Simulation summary

Q: What does a mean-field microkinetic model on rev-vdW-DF2 (worse than guessing on published processes) give for thermal ALD of NbSi2 on Si-terminated NbSi2(10-12) from NbCp(CO)4, then SiH3Cl (doses: 10 Pa for 2 s then 100 Pa for 10 s, with 5 s purges) (remark: this model missed its lab check; the model has no sink for the precursor's carbon, so any that stays limits growth; saturation is unsure, as dense layers rebuild the surface; no growth of NbSi2, with solid SiC favoured; that may be false, as this functional puts deposition too far uphill)?
A: The net Nb growth per cycle (200 °C) is 0.00 atoms/nm², the net Si growth per cycle (200 °C) is 0.00 atoms/nm², the net Nb growth per cycle (300 °C) is 0.00 atoms/nm², the net Si growth per cycle (300 °C) is 0.00 atoms/nm², the net Nb growth per cycle (400 °C) is 0.00 atoms/nm² and the net Si growth per cycle (400 °C) is 0.00 atoms/nm².

Task: estimate the LAK on r²SCAN geometries result for an O atom (neighbours Ga at 1.88 Å (which has 4 O), Zn at 1.91 Å (5 O), In at 2.06 Å (5 O); 2.45 Å from the defect) at an O vacancy holding one H (charge -1; as H on metal; the missing O was bonded to 1 In, 1 Ga and 2 Zn; nearest metals Zn at 1.9 Å, Ga at 1.9 Å, In at 2.3 Å, Zn at 2.4 Å and Ga at 3.5 Å) in low-density amorphous InGaZnO4 (5.53 g/cm³) (remark: such values missed their lab check; a learned potential made the glass; it may ionize in a larger cell; metals trap two of the electrons, and in HSE06 such forms are almost never as stable as charge +1).
Answer: quadrupole coupling C_Q of ¹⁷O 5.55 MHz and field-gradient asymmetry η 0.18

Q: What does DFT (r2SCAN) give for a substitutional selenium impurity at the oxygen site in monoclinic hafnia (energetically preferred configuration in each charge state) (remark: not checked against measurements)?
A: The relaxation volume (charge 0) is 6.0 Å³, the slope of the formation energy with tensile biaxial strain in the (001) plane (charge 0) is -347 meV/% and the slope of the formation energy with tensile strain under uniaxial stress along [100] (charge 0) is -28 meV/%.

Task: estimate the ωB97X-D3(BJ) result for gaseous Rh(EtCp)(SiH3)2 (remark: a species has a lower, rearranged form).
Answer: dipole moment 4.29 D

Q: What does HISS give for interstitial O2 in a-InGaZnO with In:Ga:Zn = 1:3:2 (at a site beside a void where it rests at charge 0 as a triplet O2 molecule, with O bonded to In at 2.39 Å, and O bonded to Zn at 2.41 Å) (remark: a learned potential made the glass; not checked against measurements, and a related check on crystals missed; one site in one model)?
A: The transition level below conduction band (0/-2) is 1.47 eV, the transition level below conduction band (0/-1) is 1.78 eV and the transition level below conduction band (-1/-2) is 1.16 eV.

Task: estimate the hybrid DFT (HSE06) result for interstitial O in amorphous In-Ga oxide (In:Ga = 1:2) (at a site where it rests at charge 0 as a peroxide ion, with O bonded to Ga at 1.95 Å, In at 2.18 Å, and O bonded to In at 2.14 Å, In at 2.15 Å, Fermi level at the conduction band minimum, against ½O2) (remark: a learned potential made the glass; not checked against measurements, and a related check on crystals missed; one site in one model).
Answer: formation energy (charge 0) 0.63 eV

Task: estimate the r²SCAN+rVV10 result for Co(CO)3(NO) on the bare p(2×2)-reconstructed Ge(100) surface with buckled dimers (molecularly adsorbed at 0.78 per nm²).
Answer: shortest bond from adsorbate Co to surface Ge 2.44 Å, shortest bond from adsorbate N to surface Ge 2.04 Å, largest change in Co-N bond length on adsorption 0.250 Å, largest change in N-O bond length on adsorption 0.056 Å and largest change in Co-C bond length on adsorption -0.019 Å

Q: What does r²SCAN + SOC + a Boltzmann size-effect model give for C11b molybdenum disilicide (orientation-averaged, single crystal, diffuse surface scattering (p = 0)) (remark: not checked against measurements; its bulk resistivity comes from a calculation that missed its lab check)?
A: The thin-film resistivity at 295 K (5 nm thick) is 70.3 μΩ cm, the thin-film resistivity at 295 K (10 nm thick) is 45.3 μΩ cm, the thin-film resistivity at 295 K (20 nm thick) is 31.3 μΩ cm and the thin-film resistivity at 295 K (50 nm thick) is 22.0 μΩ cm.

Task: estimate the PBEsol on r²SCAN+rVV10 geometries result for rutile-phase TiO2 with 1 substitutional Hf on the Ti sublattice per 8-formula-unit supercell (Cm phase, epitaxially strained in the (110) plane to match RuO2, ideal rutile parent axes ordered a ≤ b) (remark: not checked against measurements; for one orientation of the dopants; its symmetry isn't settled).
Answer: mean Born effective charge of Ti along a 6.33 e, mean Born effective charge of Ti along b 6.33 e, mean Born effective charge of Ti along c 7.26 e, mean Born effective charge of Hf along a 6.11 e, mean Born effective charge of Hf along b 6.11 e and mean Born effective charge of Hf along c 6.91 e

Q: What does ωB97M-V/SMD//B3LYP-D4 give for the splitting of Ge(OH)3-OH at its Ge-O bond by HF with water as the solvent (1 M etchant, 3 more waters treated explicitly, associative channel) (remark: this method missed its lab check)?
A: The electronic energy of the third transition state relative to the separated reactants (Ge-O breaks) is -46.1 kJ/mol and the electronic energy of the product complex relative to the separated reactants is -59.4 kJ/mol.

Task: estimate the PBEsol on r²SCAN geometries result for slip on (001) with slip vector [010] in copper germanide (Cu3Ge) in Pmmn, orthorhombic (slip between neighbouring atomic layers 1.48 Å apart, cell setting with b < c < a) (remark: not checked against measurements; the true top may lie between two points).
Answer: unstable stacking fault energy (also relaxed sideways) 829 mJ/m²

Q: What does RPBE//rev-vdW-DF2 give for the reaction Al(CH3CH(CH2)CH3)2(EtCp)* → Al(CH3CH(CH2)CH3)2* + (EtCp)* on Al/Ir-terminated IrAl(110) (remark: this method puts whole depositions too far uphill)?
A: The reaction energy (each species adsorbed separately) is -0.42 eV.